HgCs$_2$GeCl$_6$ (Fm-3m, cubic) / r²SCAN+SOC / valence spin splitting 0.00 meV / valence spin splitting coefficient α 0.00 eV Å / conduction spin splitting 0.00 meV / conduction spin splitting coefficient α 0.00 eV Å
Ag$_5$YSr$_2$S$_6$ (C2/m, monoclinic) / r2SCAN meta-GGA / calculated least direct gap 1.73 eV
Zn$_4$Ag (Immm, orthorhombic) / r2SCAN meta-GGA / reflectance (450 nm) 80 % / reflectance (550 nm) 82 % / reflectance (633 nm) 84 % / reflectance (650 nm) 84 %
Pt$_3$PdCa$_2$Sb$_4$ (P-4m2, tetragonal) / r2SCAN meta-GGA / width of hyperbolic range 0.00 eV / mean interband ε2 from 800 to 2500 nm 33
Ni$_6$HfGe$_4$ (P-6m2, hexagonal) / HSE06 hybrid DFT / calculated band gap 0.00 eV
PdCo$_2$KCl$_8$ (P-1, triclinic) / r²SCAN+U+rVV10 shifted to the HSE06 gap / refractive index at 589 nm (at 50° from b) 2.24 / refractive index at 589 nm (at 34° from c) 2.50 / refractive index at 589 nm (at 37° from a) 2.47
C$_{16}$H$_{11}$N$_5$S$_2$ (P-1, triclinic) / r²SCAN+rVV10 / energy above hull 253 meV/atom / cohesive energy 5.19 eV/atom / density 1.58 g/cm³
Ga$_3$Cu$_2$Ca$_2$ (C2/m, monoclinic) / r2SCAN meta-GGA / field gradient Vzz (Ca) -2.18 ×10²¹ V/m² / field gradient's asymmetry (Ca) 0.88 / quadrupole coupling size (Ca) 2.15 MHz / highest NQR line (Ca) 0.422 MHz / field gradient Vzz (Cu) 2.14 ×10²¹ V/m² / field gradient's asymmetry (Cu) 0.26